* ZnSiN2 [P3m1]: PBE+D3(BJ) elastic Debye temperature θD 669.2 K
* W3Mo3PtAg [#47]: r2SCAN elastic Debye temperature θD 362.1 K
* Cu2CN2 [#139]: WC elastic Debye temperature θD 339.5 K
* rock-salt VC: PBEsol (remark: doubtful) elastic Debye temperature θD 980.8 K
* TaNbN2 [#187]: PBE elastic Debye temperature θD 626.9 K
* SnGe3 [P-4m2]: LDA elastic Debye temperature θD 311.8 K
* lonsdaleite (C): PBEsol elastic Debye temperature θD 2244 K; vs experiment: C (diamond, 3-layer polytype, Fd-3m): Debye temperature = 1860 K (calorimetric, fitted where Cm = half of 3R)
* In2PAs [#31]: PET-OMat-S (machine-learned potential) elastic Debye temperature θD 260.1 K
* InGaAlN3 [#156]: LDA elastic Debye temperature θD 558.7 K
* CuAu-ordered Ga2AsP [#115]: PBEsol elastic Debye temperature θD 377.6 K
* CdSnAs2 [P-4m2]: revPBE elastic Debye temperature θD 215.7 K; vs experiment: CdSnAs2 (I-42d): Debye temperature = 234.4 K (T -> 0 K)
* ZrSn3S8 [#166]: PBEsol elastic Debye temperature θD 279.1 K
* InGa2P3 [P63mc]: PBE elastic Debye temperature θD 364.7 K
* Ca3ZnO4 [Pm-3m]: MACE-MPA-0 (machine-learned potential) elastic Debye temperature θD 589.0 K
* AlIn3PSb3 [#160]: PBEsol elastic Debye temperature θD 227.9 K
* Na2MgF4 [I4/mmm]: PBE+D3(BJ) elastic Debye temperature θD 492.1 K
* CrMoN2 [#164], P-3m1 ordered phase, 62% dissimilar pairs: MACE-MPA-0 (machine-learned potential) elastic Debye temperature θD 746.3 K
* Pb4SeSTe2 [P2/m]: PBE elastic Debye temperature θD 194.2 K
* In5P2As2Sb [#44]: PBEsol (remark: doubtful) elastic Debye temperature θD 239.4 K
* In4PAs2Sb [Amm2]: PET-OMat-S (machine-learned potential) elastic Debye temperature θD 226.5 K
* rock-salt HfN: PET-OMAD-S (machine-learned potential) elastic Debye temperature θD 495.1 K; vs experiment: Debye temperature = 291 K (NaCl type, 298 K, diffraction, X-ray Debye-Waller factors)
* B3P2Sb [Imm2]: PET-MAD-S 1.6 (machine-learned potential) elastic Debye temperature θD 734.8 K
* 3C-Ag: PBE+D3(BJ) elastic Debye temperature θD 245.2 K; vs experiment: Debye temperature = 215 K (fcc, 298 K)
* B2Al4PAs5 [Cm]: MACE-MPA-0 (machine-learned potential) elastic Debye temperature θD 368.8 K
* La2SSe2 [#187]: LDA elastic Debye temperature θD 154.1 K
* RhRuZn2 [#225]: PBE elastic Debye temperature θD 344.0 K
* In5PAs2Sb2 [#44]: SevenNet-l3i5 (machine-learned potential) elastic Debye temperature θD 201.0 K
* TaSbO5 [Cmmm]: PBEsol elastic Debye temperature θD 427.0 K
* In3PAsSb [#8]: PBEsol (remark: doubtful) elastic Debye temperature θD 234.6 K
* HfTiSe4 [#7]: PBEsol elastic Debye temperature θD 245.7 K
* K2MgSnF6 [#12]: PBE elastic Debye temperature θD 298.1 K
* Ni [Fm-3m]: AM05 elastic Debye temperature θD 520.0 K; vs experiment: Debye temperature = 375 K (fcc, mean value)